fluorinated monoclinic ZrO2(-111) surface at a F coverage of 18.0 nm⁻², reaction Zr(hfac)4* → Zr vacancy + Zr(hfac)4(g) at a top Zr atom (originally bonded to 6 F; already out on the surface, 6.4 Å from its lattice site), rebuilt surface geometry, in-plane cell area 1.33 nm² by RPBE//r2SCAN+rVV10 (remark: not checked against measurements; crowded by its periodic images; the last uptake includes an O atom's return to its site; the surface has many rebuilt forms, and lower ones may exist; the surface is metastable, as it has a lower form) => E_des of the etch product -2.14 eV
NiF2(110), reaction Ni(OCH3)* + F* → Ni vacancy + NiF(OCH3)(g) at a top Ni atom (originally bonded to 5 F), surface unit cell of 1.20 nm² by r2SCAN+rVV10 (remark: not checked against measurements) => E_des of the etch product 5.74 eV
LaCl3(10-10), reaction La(OH)3* → La vacancy + La(OH)3(g) at a top La atom (originally bonded to 8 Cl), surface unit cell of 1.96 nm² by rev-vdW-DF2//r2SCAN+rVV10 (remark: not checked against measurements) => E_des of the etch product 5.14 eV
SnF4(001), reaction Sn(acnac)2* + 2 F* → Sn vacancy + SnF2(acnac)2(g) (acnac = 4-iminopent-2-en-2-olate) at a top Sn atom (originally bonded to 6 F), surface unit cell of 1.65 nm² by rev-vdW-DF2//r2SCAN+rVV10 (remark: not checked against measurements) => E_des of the etch product 3.58 eV
CuCl(110), reaction Cu(TMEDA)* + Cl* → Cu vacancy + CuCl(TMEDA)(g) (TMEDA = tetramethylethylenediamine) at a top Cu atom (originally bonded to 3 Cl), surface unit cell of 1.60 nm² by rev-vdW-DF2//r2SCAN+rVV10 (remark: not checked against measurements; the whole slab distorted, so it may not be the real surface) => E_des of the etch product 1.85 eV
(01-12) GaF3 at the fivefold site, reaction Ga(OH)* + 2 F* → Ga vacancy + GaF2(OH)(g) at a top Ga atom (originally bonded to 5 F), surface unit cell of 2.01 nm² by r2SCAN+rVV10 (remark: not checked against measurements) => E_des of the etch product 5.21 eV
CaF2(111), reaction Ca(CO)* + 2 F* → Ca vacancy + CaF2(CO)(g) at a top Ca atom (originally bonded to 7 F), surface unit cell of 1.52 nm² by HSE06-D3(BJ)//r2SCAN+rVV10 (remark: not checked against measurements) => E_des of the etch product 6.36 eV
SrF2(111), reaction Sr(acnac)2* → Sr vacancy + Sr(acnac)2(g) (acnac = 4-iminopent-2-en-2-olate) at a top Sr atom (originally bonded to 7 F), surface unit cell of 1.29 nm² by rev-vdW-DF2//r2SCAN+rVV10 (remark: not checked against measurements) => E_des of the etch product 4.39 eV
AlF3 (amorphous), reaction Al(py)2* + 3 F* → Al vacancy + AlF3(py)2(g) (py = pyridine) at a top Al atom (originally bonded to 5 F), surface unit cell of 1.39 nm² by RPBE//r2SCAN+rVV10 (remark: not checked against measurements; a state may be metastable; one site of one small amorphous model) => E_des of the etch product 1.65 eV
chlorinated monoclinic HfO2(-111), with 9.2 Cl per nm², reaction Hf(CF3COO)3* + Cl* → Hf vacancy + HfCl(CF3COO)3(g) at a top Hf atom (originally bonded to 4 O and 3 Cl), 1.31 nm² cell by HSE06-D3(BJ)//r2SCAN+rVV10 (remark: not checked against measurements; includes the strain of a crowded layer; may include a rearrangement of the surface) => E_des of the etch product 3.21 eV
ScF3(100) at its fivefold site, reaction Sc(CH3COO)* + 2 F* → Sc vacancy + ScF2(CH3COO)(g) at a top Sc atom (originally bonded to 5 F), 1.62 nm² cell by HSE06-D3(BJ)//r2SCAN+rVV10 (remark: not checked against measurements; includes a rearrangement of the surface; the vacancy's form may be peculiar to r2SCAN+rVV10) => E_des of the etch product 6.18 eV
HfF4(100) with one added HfF4 unit, reaction Hf(OCH3)4* → Hf(OCH3)4(g) at the added Hf atom (originally bonded to 6 F), 1.52 nm² cell by RPBE//r2SCAN+rVV10 (remark: not checked against measurements) => E_des of the etch product -0.67 eV
F-terminated bixbyite In2O3(111) (3.4 F nm⁻²), reaction In(dmae)3* → In vacancy + In(dmae)3(g) (dmae = 2-dimethylaminoethoxide) at a top In atom (originally bonded to 3 O and 3 F), surface unit cell of 1.78 nm² by RPBE//r2SCAN+rVV10 (remark: not checked against measurements; a state may be metastable; crowded by its periodic images) => E_des of the etch product 1.60 eV
HfF4(100) carrying one additional HfF4 formula unit, reaction Hf(NMe2)* + 3 F* → HfF3(NMe2)(g) at the added Hf atom (originally bonded to 6 F), surface unit cell of 1.52 nm² by HSE06-D3(BJ)//r2SCAN+rVV10 (remark: not checked against measurements) => E_des of the etch product 2.01 eV
fluorinated rutile SnO2(110), with 9.3 F per nm², reaction Sn(dmae)3* + F* → Sn vacancy + SnF(dmae)3(g) (dmae = 2-dimethylaminoethoxide) at a top Sn atom (originally bonded to 5 O and 1 F), 1.29 nm² cell by RPBE//r2SCAN+rVV10 (remark: not checked against measurements; a state may be metastable; crowded by its periodic images; sensitive to the slab's thickness) => E_des of the etch product 0.00 eV
NiCl2(10-14) carrying one additional NiCl2 formula unit, reaction NiI2* → NiI2(g) at the added Ni atom (originally bonded to 4 Cl), surface unit cell of 1.44 nm² by rev-vdW-DF2//r2SCAN+rVV10 (remark: not checked against measurements; a lower magnetic state may exist) => E_des of the etch product 1.26 eV